Calculated properties

| Crystal | System | Theory | Remark | Log10 of the reaction probability per collision (400 °C) |
|---|---|---|---|---|
| wurtzite-type CoO(0001) surface with a bridging OH coverage of 5.7 nm⁻² (model of the native oxide of Co) | reaction [C4H9S]* + MoCl5 → Cl* + [C4H9S]MoCl4 at a full inhibitor layer of butanethiol (bound by BuSH + OH* → C4H9S* + H2O; 5.7 per nm²), less one molecule per cell,, in-plane cell area 1.40 nm², pressure of the gas 10 Pa | transition-state theory on r2SCAN+rVV10 | not checked against measurements; from a constrained structure, not a true saddle; its electronic state is in doubt; the top may be a constrained point on the way into the layer; with estimated vibrations | -4.9 |